DFT results

| Crystal | Symmetry | Case | Functional | Remark | Result | expt. |
|---|---|---|---|---|---|---|
| SmBiS3 | Pnma | (100) surface | r²SCAN+rVV10 | 4f levels left out | VBM depth below vacuum 5.63 eV | - |
| Cu2SiTe2S | Imm2 | - | r²SCAN+rVV10 | - | G 28 GPa; Young's modulus 74 GPa | - |
| TiNbTe4 | P2/m | - | vdW-DF3-opt2 | - | ρ 6.88 g/cm³; decomposition energy (negative if stable) 29 meV/atom; Fermi-level density of states 0.66 per eV per atom | - |
| β-divanadium pentoxide | P21/m | - | r²SCAN+D4 | - | net magnetic moment μ 0.00 μB per atom | - |
| Bi4CaO9 | P2/c | - | HSE | - | theoretical bandgap 2.19 eV | - |
| WSn16Ca7O32 | P1 | - | r²SCAN | - | ΔEf -1.97 eV atom⁻¹ | - |
| Ta4HfAs4 | I4/m | - | r²SCAN | - | atomic volume 19.0 Å^3/atom | - |
| calcium-ferrite-type SnFeNaO4 | - | - | r²SCAN+U | - | atomic volume 11.3 Å^3/atom | - |
| Co2CaO4 | Pmmn | - | r²SCAN+U | - | net magnetic moment μ 0.00 μB per atom | - |
| α″-tricadmium diarsenide | - | - | r²SCAN+rVV10 | - | G 20 GPa; Young's modulus 53 GPa | Cd3As2 (I41/acd): Young's modulus = 43.6 GPa (polycrystal, ultrasonic wave velocities) |
| Mo5Ta2 | R-3m | (0001) slab | r²SCAN | - | surface energy γ 3.09 J m-2 | - |
| Zn4CdTe4S | Imm2 | (100) slab | r²SCAN | - | surface energy γ 0.33 J m-2 | - |